monoclinic S2 Se1 Zn3 [Cc, #9] | r2SCAN meta-GGA | shear modulus 34 GPa | Young's modulus (Y) 88 GPa
cubic Laves phase ZrNi$_2$ | r2SCAN meta-GGA | shear modulus 82 GPa | Young's modulus (Y) 214 GPa
rhombohedral Rh36 Sc1 Sn23 [R3, #146] | r2SCAN meta-GGA | shear modulus 48 GPa | Young's modulus (Y) 130 GPa
trigonal C1 Ga3 N3 Si1 [P3m1, #156] | r²SCAN+rVV10 | shear modulus 131 GPa | Young's modulus (Y) 325 GPa